According to PBE0, CeZr15O32 (P1) has a computed band gap Eg of 4.88 eV.
At the RPBE level, Ruddlesden-Popper Sr₃Fe₂O₆(001) surface (slab: large) shows a ΔE_OH* (RPBE) of 0.61 eV.
According to r²SCAN+rVV10, Bi₃SbTe₂ (P3m1, no. 156) has a net magnetization of 0.00 μB/atom.
Experiment gives AgAlS2 (chalcopyrite, I-42d) a density of 3.94 g/cm³. At the DFT (r2SCAN) level, AgAlS2 (P3m1) shows a density of 4.51 g cm⁻³, an energy above the lowest-energy combination of other phases of 75 meV per atom and a cohesive energy Ec of 3.93 eV/atom.
At the DFT (r2SCAN) level, CaPdSb (Pnma, no. 62) shows an E_f of -1.01 eV/atom.
At the the study of a defect (r²SCAN, against HSE06's band edges) level, interstitial Na in Y2ScN3 (P-3m1) shows a ΔEf of the defect at midgap under optimal growth conditions for its formation of 3.75 eV and a formation energy of the interstitial with the Fermi level at midgap, referenced to the pure element of 3.75 eV.
At the r²SCAN+rVV10 level, In₃AsTeSe₂ (Cm, no. 8) shows an E_f of -0.50 eV/atom.
According to DFT (r2SCAN), Ir₂Pt (P-3m1, no. 164) has a density of 22.02 g cm⁻³, an energy above the lowest-energy combination of other phases of 47 meV per atom, a cohesive energy Ec of 6.60 eV/atom and a Fermi-level density of states of 1.11 per eV per atom.
According to r²SCAN+rVV10, Hg₂ZnTe₂S (Cmc2₁, no. 36) has a volume per atom of 28.9 Å³/atom.
According to the study of doping limits (r²SCAN, against HSE06's band edges), spinel Lu₂MgSe₄ has an n-type doping limit below the conduction band minimum of -0.73 eV and a VBM-referenced Fermi energy at the hole-doping limit of 0.02 eV.
According to B3LYP, Ba₇CaW₈O₃₂ (I-4, no. 82) has a volume per atom of 17.1 Å³/atom.
According to hybrid DFT (HSE06), lead scandium antimonate (Imm2, no. 44) has an E_f of -1.87 eV/atom.